Computed values

Q: What does GGA-PBEsol give for ZrO2 in the tetragonal P42/nmc phase with 9.38% aluminum and 9.38% vanadium substitution on the cation sublattice (zero external stress, random alloy modelled by one Zr26Al3V3O64 SQS) (remark: the same calculation in r2SCAN+rVV10 missed its lab check; the tetragonal cell is distorted, and is tetragonal only on average; the cell is held, and may deform if free; linear only in small fields)?
A: The mean strain-clamped static permittivity, electronic plus ionic is 39.1, the smallest principal component of the clamped static dielectric tensor is 20.8, the median principal value of the static relative permittivity tensor, constant strain is 42.8 and the highest principal component of the static clamped-strain permittivity is 53.7.

Q: What does GGA-PBEsol give for a 5-atom Au cluster on Cu(111) (lowest form found, unreacted with the surface) (remark: the same calculation in r2SCAN+rVV10 missed its lab check; a larger cell may hold a lower, longer shape)?
A: The energy gain per atom on clustering of isolated adatoms (positive if clustering is favorable) is 0.21 eV, the E_(N−1) + E_1 − E_N (adsorbed clusters and isolated adatom) is 0.38 eV, the formation energy per atom relative to the bulk metal is 0.20 eV, the per-atom atomisation energy of the adsorbed cluster into gas-phase atoms, leaving the clean slab is 3.54 eV and the dissociation energy into adsorbed 3-atom and 2-atom clusters is 0.48 eV.

Q: What does detailed balance with unit sticking on r2SCAN+rVV10//rev-vdW-DF2 give for atomic I adsorbed on Al-terminated θ-CuAl2(001) (remark: the same calculation in rev-vdW-DF2 missed its lab check on binding energies)?
A: The log10 k_des (s⁻¹) at 200 °C is -17.5, the log10 k_des (s⁻¹) at 300 °C is -12.0 and the log10 k_des (s⁻¹) at 400 °C is -8.2.

Task: estimate the r2SCAN+rVV10 result for a surface Ge atom (bonded to Si and 2 Ge, and to Si of the adsorbate; 0.3 Å below the adsorbate-free surface's top heavy atom) beside reacted SiMe3Cl (split into C3H9Si (on Ge) and Cl (on Si)) on clean p(2×2)-reconstructed Si0.5Ge0.5(100) surface with asymmetric dimers (adsorbate coverage of 0.82 per nm²) (remark: one random arrangement of the alloy; other products may be lower).
Answer: Ge–Si bond length 2.45 Å, minimum bond distance r_min(Ge–Ge) 2.45 Å, largest bonded Ge–Ge distance 2.47 Å and distance from surface Ge to the bonded Si atom of the adsorbate 2.39 Å

Task: estimate the HSE06 hybrid DFT result for the B_i defect in Si (charge 0, spin 1/2, about Cs symmetry, nucleus: Si with 4 Si at 2.33 to 2.36 Å, 3.26 Å from the atom with the most spin) (remark: this charge is never the stable one; the isotropic part lacks core polarization).
Answer: ²⁹Si HFC A_xx (principal value of smallest magnitude) -59.4 MHz, ²⁹Si principal hyperfine coupling constant (intermediate in magnitude) -60.3 MHz and ²⁹Si A-tensor eigenvalue of greatest magnitude -113 MHz

Q: What does transition-state theory on r2SCAN+rVV10 give for the reaction H* + H* → H2(g) (recombinative desorption) at the two atoms of one dimer (Ge-H and Ge-H) on Ge0.875Sn0.125(001) 2×1, H-covered, strained to Ge, −1.9% (2.56 nm² supercell) (remark: this method missed its lab check on barriers; one random arrangement of the alloy)?
A: The log10 of the rate coefficient for crossing the barrier, in s⁻¹, at 300 °C is -3.7, the log10 of the rate coefficient for crossing the barrier, in s⁻¹, at 400 °C is -1.1 and the log10 of the rate coefficient for crossing the barrier, in s⁻¹, at 500 °C is 0.8.

Q: What does HSE06 hybrid DFT give for α-Al2O3 (R-3c)?
A: The on-site IFC of Al (softest axis) is 19.9 eV/Å², the Al self-force constant in the principal direction of intermediate stiffness is 22.7 eV/Å² and the on-site IFC of Al (stiffest axis) is 22.7 eV/Å².

Q: What does r2SCAN meta-GGA give for molecular O2 at an interstitial site in a-InGaZnO4 with a reduced density of 5.24 g/cm³ (site beside a cavity, triplet O2 when q = 0, no metal–O bond at either end) (remark: a learned potential made the glass; not checked against measurements, and a related check on crystals missed; one site in one model; includes a lasting rearrangement of the glass; in a larger cell the conduction band may take its electrons)?
A: The (−1/−2) double acceptor level below the conduction band is -0.18 eV.

Task: estimate the HSE06 on r2SCAN+rVV10 geometries result for a free-standing (110) film of 8 cation layers cut from monoclinic (P21/c) HfO2 (with 1 × (3 O replaced by 2 N) on each face per 38 Å² cell) (remark: this method missed its lab check; the k-mesh can miss a band edge).
Answer: IP (bulk VBM, average of both sides) 6.89 eV

Q: What does rev-vdW-DF2//r2SCAN+rVV10 give for the reaction O-H* + Ru(EtCp)(dmpd) → O-Ru(EtCp)* + Hdmpd (Ru(EtCp)(dmpd) = (2,4-dimethylpentadienyl)(ethylcyclopentadienyl)ruthenium) at a full inhibitor layer of acetic acid (bound by AcOH + OH* → C2H3O2* + H2O; 0.7 per nm²) on SiOCH model surface of methylated a-SiO2 (2.8 Si-CH3/nm², 1.4 OH/nm²) (surface cell area 1.45 nm²) (remark: not checked against measurements; one patch of a glass that a learned potential made; the slab may have a lower form)?
A: The reaction energy from the separated reactants to the adsorbed products is 0.35 eV and the overall energy change of reaction from isolated reactants to isolated products is 1.77 eV.

Task: estimate the ωB97M-V//ωB97X-D3(BJ) result for the gas-phase dissociative ionization e⁻ + Ta(NtBu)(OH) → Ta(OH) + NtBu⁺ (rearranged) + 2 e⁻ (remark: not checked against measurements; spin-contaminated).
Answer: thermochemical onset at 0 K 11.96 eV

Q: What does r2SCAN+rVV10//rev-vdW-DF2 give for Si2H6 on the Sc/Si-terminated ScSi(010) surface (c < a < b setting) (remark: the same calculation in rev-vdW-DF2 missed its lab check on binding energies)?
A: The adsorption Gibbs free energy ΔG_ads(T, p) at T = 200 °C and p = 10 Pa, harmonic approximation is -0.68 eV, the adsorption Gibbs free energy ΔG_ads(T, p) at T = 300 °C and p = 10 Pa, harmonic approximation is -0.41 eV and the adsorption Gibbs free energy ΔG_ads(T, p) at T = 400 °C and p = 10 Pa, harmonic approximation is -0.14 eV.